## Hf4AuGeN2 (P-6m2), (11-20) surface, 4.8 Å film
r²SCAN results
near-Fermi-level density of states (DOS, window half-width ≈ 0.2 eV): 0.606 states/eV per atom

## Ta7Ni6 (R-3m), (10-11) surface, 12.5 Å thick film
HISS results
near-Fermi-level density of states (DOS, window half-width ≈ 0.2 eV): 0.644 states/eV per atom

## Y3MnAl3Si2 (P-62m)
PBEsol+SOC results
remark: not the ground state
near-Fermi-level density of states (DOS, window half-width ≈ 0.2 eV): 0.574 states/eV per atom
maximum local spin moment: 2.070 Bohr magnetons
largest single-atom μ_orb (magnitude): 0.022 Bohr magnetons

## LaAuAl (Imm2), (100) surface, 9.2 Å thick film
HSE12s results
near-Fermi-level density of states (DOS, window half-width ≈ 0.2 eV): 0.740 states/eV per atom

## ZrTi2Ru3 (P4/mmm), (110) surface, 8.8 Å thick film
r²SCAN results
near-Fermi-level density of states (DOS, window half-width ≈ 0.2 eV): 0.710 states/eV per atom

## Sr2SnSb2 (P4/mbm), (100) surface, 4.1 Å film
HSE06 results
near-Fermi-level density of states (DOS, window half-width ≈ 0.2 eV): 1.065 states/eV per atom

## TiMo3 (Cmmm)
WC+SOC results
near-Fermi-level density of states (DOS, window half-width ≈ 0.2 eV): 0.896 states/eV per atom
⟨vF⟩: 4.323 10⁵ m/s

## BaMnFeP2, (100)-cut slab, thickness ~8 Å, V replacing the outermost Mn atoms
vdW-DF2 results
near-Fermi-level density of states (DOS, window half-width ≈ 0.2 eV): 0.665 states/eV per atom
spin polarization near EF: -22.28 %
maximum local spin moment: 1.947 Bohr magnetons